| Crystal | Symmetry | Method | Result |
|---|---|---|---|
| FeGaMnTi | F$\bar{4}$3m, #216 | r2SCAN | number of 3d electrons per titanium atom in filled states 3.0; barycentre of the filled part of the Ti 3d band referenced to the Fermi energy -1.76 eV; number of 3d electrons per manganese atom in filled states 5.7; barycentre of the filled part of the Mn 3d band referenced to the Fermi energy -2.70 eV; number of 3d electrons per iron atom in filled states 6.8; barycentre of the filled part of the Fe 3d band referenced to the Fermi energy -2.34 eV |
| KMn(HSO$_4$)(SO$_4$)·2H$_2$O | P1, #1 | r²SCAN+U | Θ$_{CW}$ -0.68 K |
| Ba$_2$NiPt | R3m, #160 | r²SCAN+rVV10 | unscreened Drude plasma energy 2.41 eV; minimum unscreened plasma energy over polarizations 2.33 eV; lowest volume plasmon energy E$_p$ 7.74 eV; solar-weighted absorptance of an optically thick sample 54 %; visible light transmittance of a 10 nm film 36 %; energy width ΔE of the hyperbolic window 0.00 eV |
| La$_2$O$_6$RuZn | R$\bar{3}$, #148 | r2SCAN | compression modulus 173 GPa |
| HgI$_6$Nb | C2/m, #12 | HSE06 | largest magnitude of the magnetisation integrated over one Nb-centred atomic sphere 0.71 Bohr magnetons |
| C$_2$GdO$_6$Tl | C2/c, #15 | r2SCAN | magnetization M 0.0 Bohr magnetons per atom |
| Pt$_4$Rh$_2$W | C2/m, #12 | r2SCAN | unscreened Drude plasma energy 4.23 eV; minimum unscreened plasma energy over polarizations 3.84 eV; −ε′/ε″ (633 nm) 0.24; solar-weighted absorptance of an optically thick sample 28 %; visible light transmittance of a 10 nm film 9 %; energy width ΔE of the hyperbolic window 0.00 eV |
| Sb3Te | Pmm2 | r²SCAN+rVV10 | energy width ΔE of the hyperbolic window 0.00 eV; mean imaginary dielectric constant ε₂ due to interband transitions at wavelengths of 800 to 2500 nm 66 |
| FeCuP | P4/nmm | r2SCAN | unscreened Drude plasma energy 1.90 eV; lowest volume plasmon energy E$_p$ 20.01 eV; −ε′/ε″ (633 nm) 0.02; solar-weighted absorptance of an optically thick sample 46 %; visible light transmittance of a 10 nm film 24 %; mean imaginary dielectric constant ε₂ due to interband transitions at wavelengths of 800 to 2500 nm 31 |
| Sr5Cr3O12F | P63 | r²SCAN+U | on-site magnetic moment m_Cr 0.77 Bohr magnetons |
| LaPd2Sn3 | Pbcm | r2SCAN | average QTAIM atomic volume of La 23.3 Å^3; average QTAIM atomic volume of Pd 21.7 Å^3; average QTAIM atomic volume of Sn 23.6 Å^3 |
| PbBrCl | R-3m | r²SCAN + SOC | valence-band spin splitting 0.00 meV; VB spin-splitting coefficient α 0.00 eV Å; CB spin splitting 0.00 meV; linear spin-splitting coefficient of the conduction band 0.00 eV Å |